CoRhAs2 [P-3m1, #164] | r2SCAN | E_form -0.32 eV per atom
Cd5Mg2STe6 [Cm] | PBEsol | E_form -0.53 eV per atom
SrAu2F12 [P-4m2] | rev-vdW-DF2 | E_form -1.54 eV per atom
Sc2Cu2In [P4/mbm, #127] | PBEsol | E_form -0.40 eV per atom
SnGe3STeSe2 [Amm2, #38] | LDA (remark: doubtful: it includes the strain energy of another functional's geometry) | E_form -0.26 eV per atom
TaCrNb2C4 [C2/m, #12] | MS1 (remark: doubtful: it includes the strain energy of another functional's geometry) | E_form -0.33 eV per atom
HgSnGePAs [Pm, #6] | RPA@r2SCAN | E_form 0.03 eV per atom
ZrCo5NiGe6 [Cmm2] | PBEsol | E_form -0.42 eV per atom
HfRh5 [Cmmm, #65] | r2SCAN | E_form -0.49 eV per atom
LaAg2Pb2 [I4/mmm, #139] | LAK (remark: doubtful: it includes the strain energy of another functional's geometry) | E_form -0.17 eV per atom
MnNi5Al4 [P4/mmm, #123] | r2SCAN (remark: doubtful: it includes the strain energy of another functional's geometry) | E_form -0.58 eV per atom
MgCdHg2Se4 [I-42m, #121] | SG4 (remark: doubtful: it includes the strain energy of another functional's geometry) | E_form -0.50 eV per atom
Cd4S2SeTe [P3m1] | PBEsol | E_form -0.53 eV per atom
BaPd2O4 [P2_1/m, #11] | mBEEF (remark: doubtful: it includes the strain energy of another functional's geometry) | E_form -1.29 eV per atom
Rb2Na3Br5 [C2/m, #12] | r2SCAN | E_form -1.96 eV per atom
Fe7Ni3 [C2/m] | HSE06 (remark: doubtful: it includes the strain energy of another functional's geometry) | E_form 0.02 eV per atom
Bi3Sb2Se2 [C2/m, #12] | LDA (remark: doubtful: it includes the strain energy of another functional's geometry) | E_form -0.08 eV per atom
Hf3TiS8 [R-3m, #166] | rSCAN (remark: doubtful: it includes the strain energy of another functional's geometry) | E_form -1.74 eV per atom
Ni2AgAl4 [R3m, #160] | BEEF-vdW | E_form -0.17 eV per atom
TiTaCo5Pt [Pmm2, #25] | r2SCAN | E_form -0.23 eV per atom
C16H11BrO [P1, #1] | LDA (remark: doubtful: it includes the strain energy of another functional's geometry) | E_form -0.06 eV per atom
Y2BiS [Fd-3m, #227] | r2SCAN | E_form -1.65 eV per atom
FeRhNi2 [P4/mmm] | RPA@PBEsol (remark: doubtful: it includes the strain energy of another functional's geometry) | E_form -0.10 eV per atom
AlGa4PAs4 [R3m, #160] | r2SCAN-L (remark: doubtful: it includes the strain energy of another functional's geometry) | E_form -0.46 eV per atom